{"compound": "clean Ru(0001) surface versus an a-HfO2 surface with 6.7 OH groups per nm²", "system": "initial uptake of HfCl4 after the inhibitor diethyl sulfide (100 Pa; a full layer wherever it stays), precursor at 10 Pa", "method": "transition-state theory on r²SCAN+rVV10 (no better than guessing on published processes)", "remark": "this method missed its lab check on sticking probabilities; first steps on ideal surfaces, not a film's selectivity; one patch of a glass that a learned potential made; the limits are for a further step that takes 1 s or no time; this approach missed its lab check on selectivity; uptake on HfO2 may be too high; uptake on Ru(0001) is rough", "lower limit of the common logarithm of the Ru(0001)-to-HfO2 uptake-rate ratio at 250 °C": -9.4, "lower limit of the common logarithm of the Ru(0001)-to-HfO2 uptake-rate ratio at 350 °C": -10.6, "upper limit of the common logarithm of the uptake rate on Ru(0001) divided by that on HfO2, 250 °C": 0.0, "upper limit of the common logarithm of the uptake rate on Ru(0001) divided by that on HfO2, 350 °C": 0.0}